compound	case	theory	remark	Zn 2p3/2 relative binding energy (substrate line set to zero) [eV]
clean amorphous InGaZnO4 surface	surface Zn atom (bonded to 3 O, and to Cl of the adsorbate; 1.6 Å below the adsorbate-free surface's top heavy atom) beside intact adsorbed AlMe2Cl, surface concentration Γ = 0.86 nm⁻²	HSE06 ΔSCF on r2SCAN+rVV10 geometries	its lab check passed, but had no case like this; one small patch, and a learned potential made the glass; at best metastable, as a reacted form is lower	0.36